DFT results

Compound & Symmetry & System & Theory & Remark & Result & expt. \\
\hline
Mg4GeSiO8 & F-43m & - & PBEsol & - & direction-averaged hole mass m$_{h}$ (harmonic mean) 2.063 m_e; Hill shear modulus 109.3 GPa; aggregate Young's modulus Y (VRH) 271.8 GPa; elastic tensor component C$_{11}$ 301.1 GPa; elastic tensor component C$_{12}$ 113.6 GPa & - \\
CdZn$_{5}$SeTe$_{5}$ & P3m1 & - & PBE & - & direction-averaged hole mass m$_{h}$ (harmonic mean) 0.296 m_e & - \\
ScGaGeSiO$_{7}$ & P1 & - & LDA & - & direction-averaged hole mass m$_{h}$ (harmonic mean) 2.880 m_e & - \\
Sc$_{2}$ZrSiO$_{7}$ & Cmc2$_{1}$ & - & LDA & doubtful & direction-averaged hole mass m$_{h}$ (harmonic mean) 1.593 m_e & - \\
InGaAlP$_{3}$ & Cm & - & PBE & - & direction-averaged hole mass m$_{h}$ (harmonic mean) 0.282 m_e & - \\
In$_{3}$GaAl$_{2}$Sb$_{6}$ & Cm & -2.4% uniaxial deformation along [100] & PBEsol & doubtful: the gap is so narrow that the bands may be inverted & direction-averaged hole mass m$_{h}$ (harmonic mean) 0.227 m_e & - \\
γ-silicon nitride & - & (110)-plane biaxial strain: +1.6% & PBEsol & doubtful & direction-averaged hole mass m$_{h}$ (harmonic mean) 0.755 m_e & - \\
HgZn$_{5}$S$_{3}$Se$_{3}$ & P3m1 & - & PBE & - & direction-averaged hole mass m$_{h}$ (harmonic mean) 0.304 m_e & - \\
cubic zinc sulfide & - & - & LDA & - & direction-averaged hole mass m$_{h}$ (harmonic mean) 0.349 m_e & hole mass 0.59 m_e (zincblende, 300 K) \\
PbS$_{2}$O$_{5}$ & P2$_{1}$/c & (001)-plane biaxial strain: +2% & PBE & - & direction-averaged hole mass m$_{h}$ (harmonic mean) 1.653 m_e & - \\
cubic antiperovskite Na$_{3}$OCl & - & (111)-plane biaxial strain: +1% & PBEsol & - & direction-averaged hole mass m$_{h}$ (harmonic mean) 1.826 m_e; strain-induced change in total energy 0.643 meV per atom; average in-plane normal stress (+ tensile, − compressive) 0.664 GPa & - \\
Ta3VS10 & Amm2 & - & PBE+U & doubtful & direction-averaged hole mass m$_{h}$ (harmonic mean) 0.738 m_e & - \\
CdSc$_{2}$S$_{4}$ & I$\bar{4}$ & lattice fixed to that of CdAl$_{2}$S$_{4}$ & SCAN & - & direction-averaged hole mass m$_{h}$ (harmonic mean) 1.963 m_e & - \\
InGaO3 & R-3 & -2.4% biaxial strain in the (0001) plane & PBEsol & - & direction-averaged hole mass m$_{h}$ (harmonic mean) 1.357 m_e; strain-induced change in total energy 16.16 meV per atom; average in-plane normal stress (+ tensile, − compressive) -9.565 GPa & - \\
LaYAl2O6 & I-42m & at 1.5 GPa & PBE & - & direction-averaged hole mass m$_{h}$ (harmonic mean) 1.060 m_e & - \\
Ge$_{7}$C$_{5}$ & R3 & - & r2SCAN & - & direction-averaged hole mass m$_{h}$ (harmonic mean) 0.274 m_e & - \\
GaY$_{2}$N$_{3}$ & P3m1 & - & LAK & - & direction-averaged hole mass m$_{h}$ (harmonic mean) 2.362 m_e & - \\
B3 silver bromide & - & - & PBE & - & direction-averaged hole mass m$_{h}$ (harmonic mean) 0.581 m_e & AgBr (Fm-3m): hole mass 1.71 m_e (single crystal, polaron mass; one of two values from band anisotropy, cyclotron resonance) \\
ordered CdTe$_{0.5}$Se$_{0.5}$ & Cm & +3% uniaxial deformation along [010] & vdW-DF-cx & - & direction-averaged hole mass m$_{h}$ (harmonic mean) 0.184 m_e; strain-induced change in total energy 2.169 meV per atom; axial stress under uniaxial loading (tensile positive) 0.687 GPa & - \\
ScSnSe$_{2}$I & I$\bar{4}$m2 & - & LDA & - & direction-averaged hole mass m$_{h}$ (harmonic mean) 0.183 m_e; Hill shear modulus 12.55 GPa; aggregate Young's modulus Y (VRH) 34.43 GPa; elastic tensor component C$_{11}$ 54.83 GPa; elastic tensor component C$_{12}$ 42.59 GPa & - \\
Sr3HfZr2O9 & P4/mmm & - & rev-vdW-DF2 & doubtful & direction-averaged hole mass m$_{h}$ (harmonic mean) 1.217 m_e & - \\
PbGeSSe & Pm & - & LDA & doubtful: the gap is so narrow that the bands may be inverted & direction-averaged hole mass m$_{h}$ (harmonic mean) 0.325 m_e & - \\
Th$_{2}$CeO$_{6}$ & Immm & +1.6% axial strain along [001] at fixed cross-section & PBEsol & doubtful & direction-averaged hole mass m$_{h}$ (harmonic mean) 1.272 m_e & - \\
In$_{2}$GaAlP$_{4}$ & R3m & - & TPSS & - & direction-averaged hole mass m$_{h}$ (harmonic mean) 0.206 m_e & - \\
potassium nickel trifluoride & I4/mcm & - & PBEsol & not the ground state; doubtful & direction-averaged hole mass m$_{h}$ (harmonic mean) 1.070 m_e; maximum local spin moment 1.674 μB & KNiF3 (perovskite, Pm-3m): ordered moment 1.9 μB (for Ni, neutron diffraction) \\
Li4YTaO6 & C2 & +1.6% uniaxial strain along [100] & PBEsol & - & direction-averaged hole mass m$_{h}$ (harmonic mean) 1.652 m_e; strain-induced change in total energy 0.590 meV per atom; axial stress under uniaxial loading (tensile positive) 1.412 GPa & - \\
ordered Sn$_{0.5}$Si$_{0.5}$C & P3m1 & - & PW91 & - & direction-averaged hole mass m$_{h}$ (harmonic mean) 0.447 m_e & - \\
PbSrZrSnO$_{6}$ & P4/mmm & - & PBEsol & - & direction-averaged hole mass m$_{h}$ (harmonic mean) 1.473 m_e & - \\
BaCaW2O8 & I-4 & at 5 GPa & r2SCAN & doubtful & direction-averaged hole mass m$_{h}$ (harmonic mean) 1.919 m_e & - \\
In3GaO6 & R3 & +2% biaxial strain in the (0001) plane & r2SCAN & - & direction-averaged hole mass m$_{h}$ (harmonic mean) 2.636 m_e; strain-induced change in total energy 10.32 meV per atom; average in-plane normal stress (+ tensile, − compressive) 6.965 GPa & - \\
thortveitite-type zinc pyrovanadate & - & -3.6% uniaxial deformation along [100] & r2SCAN & doubtful & direction-averaged hole mass m$_{h}$ (harmonic mean) 2.982 m_e; strain-induced change in total energy 3.786 meV per atom & - \\
Zn$_{2}$SnGeO$_{6}$ & C2/m & +2% uniaxial deformation along [001] & PBEsol & doubtful & direction-averaged hole mass m$_{h}$ (harmonic mean) 3.865 m_e & - \\